{"formula": "Co2PtAl3", "sg": "P2/m", "xc": "hybrid DFT (HSE06)", "calculated E_g [eV]": 0.00}
{"formula": "MnAu₄Ag", "sg": "P4/mmm", "xc": "DFT (PBEsol)", "remark": "not the ground state", "mean density of states in a window of roughly ±0.2 eV centred on E_F [states/eV per atom]": 0.382, "spin polarization near the Fermi level [%]": -22.38, "largest local magnetic moment (spin contribution) [μB]": 3.997}
{"formula": "UBiTe", "sg": "P4/nmm", "case": "neutral vacant bismuth site (Va_Bi), supercell of 24 atoms", "xc": "DFT (r2SCAN)", "mean density of states in a window of roughly ±0.4 eV centred on E_F [states/eV per atom]": 0.886, "spin polarization near the Fermi level [%]": 79.95, "total magnetic moment per cell [μB]": 22.02, "largest local magnetic moment (spin contribution) [μB]": 2.667}
{"formula": "Ba2ZnWO6", "sg": "Fm-3m", "xc": "HSEsol", "calculated largest E_g near the Fermi energy [eV]": 4.242, "calculated energy gap between occupied and unoccupied states [eV]": 4.242}